A Ga atom (in C4H10Ga; bonded to 2 C, and to 2 O of the surface) of the adsorbed product of the step O-H* + GaEt3 → O-GaEt2* + C2H6 on hydroxylated α-Al2O3(0001), with 15.3 bridging OH per nm² (coverage 0.73 per nm²) was studied in HSE06 ΔSCF on r2SCAN+rVV10 geometries (remark: not checked against measurements; the product may have lower forms), where its Ga 2p3/2 XPS binding-energy shift referenced to Ga bonded to 3 C in gaseous Ga(C2H5)3 equals -1.60 eV.

Within HSE06 ΔSCF on r2SCAN+rVV10 geometries, a surface Ga atom (bonded to 5 O, and to O of the adsorbate; 1.8 Å below the adsorbate-free surface's top heavy atom) beside intact adsorbed MeOH on β-phase Ga2O3 (010) facet with a hydroxyl layer of 5.8 terminally bound and 5.8 bridge-bonded OH per nm² (adsorbed at a surface density of 0.73 × 10¹⁴ per cm²) (remark: its lab check passed, but had no case like this) is found to have a ΔE_B(Ga 2p3/2) relative to the substrate line of 0.09 eV.

Within PBEsol ΔSCF on r2SCAN+rVV10 geometries, a Ga atom (in C4H10Ga; bonded to 2 C, and to 2 As of the surface) of reacted GaEt3 (split into C4H10Ga (on As) and C2H5 (on Ga)) on bare GaAs(110) (coverage 0.74 per nm²) (remark: its lab check passed, but had no case like this; other products may be lower) is found to have a ΔE_B(Ga 2p3/2) relative to the substrate line of -0.03 eV.

A Ga atom (in C2H6Ga; bonded to 2 C, and to Cl of the surface) of reacted GaMe3 (split into C2H6ClGa (with Cl from the slab, with no bond to the surface) and CH3 (on Si)) on (101) face of alpha-cristobalite (SiO2) bearing 4.9 chlorine atoms per square nanometer (adsorbed at a surface density of 0.61 × 10¹⁴ per cm²) was studied in r2SCAN ΔSCF on r2SCAN+rVV10 geometries (remark: not checked against measurements; other products may be lower), where its ΔBE(Ga 2p3/2) relative to Ga bonded to 3 C in GaMe3(g) equals 0.30 eV, its initial state contribution to the Ga 2p3/2 XPS shift relative to Ga bonded to 3 C in GaMe3 vapour equals 1.05 eV and its core-hole screening contribution to the Ga 2p3/2 BE shift, referenced to Ga bonded to 3 C in gaseous TMG equals -0.75 eV.